Calculations on the band of the bend of OH bonded to Si (the higher in wavenumber of 2 such; one mode per cell) at the reacting site after the step O-H* + Si(nPr)(OMe)3 → O-Si(OMe)3* + C3H8 on amorphous SiO2 surface model (OH coverage = 4.1 nm⁻²) (1.5 nm² surface cell) with DFT (PBEsol) (remark: such values missed their lab check in r2SCAN+rVV10; one small patch, and a learned potential made the glass; the product may have lower forms) yield a harmonic wavenumber of 1247 cm⁻¹. Calculations on the band of the antisymmetric N-H stretch of weakly hydrogen-bonded NH2 bonded to Si (3 modes per cell) at the reacting site before the step N-H* + Ru(EtCp)(dmpd) → N-Ru(EtCp)* + Hdmpd (dmpd = 2,4-dimethylpentadienyl) on β-Si3N4(0001) with 6.0 NH2/nm² and 6.0 NH/nm² (1.5 nm² surface cell) with r2SCAN+rVV10 (remark: such values missed their lab check in r2SCAN+rVV10) yield an intensity-weighted average harmonic wavenumber of 3600 cm⁻¹ and a ν̃_harm with H replaced by ²H of 2654 cm⁻¹. With r2SCAN+rVV10, we obtain for the band of the Ga-O stretch of O bonded to Ga and Si (one mode per cell) at the reacting site after the step O-SiH2(NHtBu)* + H2O → O-SiH2(OH)* + tBuNH2 (earlier: SiH2(NHtBu)2 binds at O-H and loses NHtBu as tBuNH2) on amorphous InGaZnO4 surface model (OH coverage = 6.9 nm⁻²) (1.2 nm² surface cell) (remark: such values missed their lab check in r2SCAN+rVV10; one small patch, and a learned potential made the glass; the product may have lower forms) a harmonic wavenumber of 538 cm⁻¹ and a ν̃_harm with H replaced by ²H of 492 cm⁻¹. With r2SCAN+rVV10, we obtain for the band of the C-C stretch of CH bonded to two C and Ru (the lower in wavenumber of 2 such; one mode per cell) at the reacting site after the step O-H* + RuCp2 → O-Ru(C5H5)* + CpH on OH-covered monoclinic HfO2(-111) (2.3 terminal OH nm⁻², 2.3 bridging OH nm⁻²) (1.3 nm² surface cell) (remark: such values missed their lab check in r2SCAN+rVV10; the product may have lower forms) a harmonic wavenumber of 1122 cm⁻¹ and a ν̃_harm with H replaced by ²H of 1064 cm⁻¹. Calculations on the N–Zr complex (N_O–Zr_Al) in alpha-Al2O3 (space group R-3c) (charge -1, C1 symmetry, local vibrational mode: the only one) with PBEsol at r2SCAN's lattice (remark: its lab check passed, but had no case like this; may lie within the host's longitudinal optical band) yield a harmonic wavenumber of 901 cm⁻¹.